First-principles data

- Pb2HoSI5 [P-3m1]: DFT-PBE energy of formation -1.04 eV/atom
- NbTiSrKO6 [#160]: DFT-r2SCAN energy of formation -3.10 eV/atom